Computed values

Q: What does transition-state theory on r2SCAN+rVV10 give for the reaction Si-H* + SiH2Cl2 → Si-SiH2Cl* + HCl (ligand exchange on a hydrogen-ended surface) on Si0.5Ge0.5 (100) (2x1, H termination, 1 H/dimer atom) (1.22 nm² cell) (remark: not checked against measurements; one random arrangement of the alloy)?
A: The common logarithm of the barrier-crossing frequency per free site, in s⁻¹, from the gas at 1 Torr and 100 °C is -19.3, the common logarithm of the barrier-crossing frequency per free site, in s⁻¹, from the gas at 1 Torr and 200 °C is -14.8, the common logarithm of the barrier-crossing frequency per free site, in s⁻¹, from the gas at 1 Torr and 300 °C is -11.8, the common logarithm of the barrier-crossing frequency per free site, in s⁻¹, from the gas at 1 Torr and 400 °C is -9.7, the base-10 logarithm of the rate constant (s⁻¹) at 100 °C, with the adsorbed state as the initial state is -11.3 and the base-10 logarithm of the rate constant (s⁻¹) at 200 °C, with the adsorbed state as the initial state is -6.2.